Simulation summary

compound, system, method, remark, shortest Cl–Ta bond length to the surface [angstrom], distance from Cl to the farthest surface Ta atom bonded to it [angstrom], perpendicular height above the outermost heavy atom of the adsorbate-free substrate [angstrom]
pristine tantalum (110) substrate, "Cl atom (bonded to 3 Ta of the surface) of the adsorbed product of the step BCl3 → BCl2* + Cl*, coverage 0.81 per nm²", r²SCAN+rVV10, the product may have lower forms, 2.52, 2.73, 1.8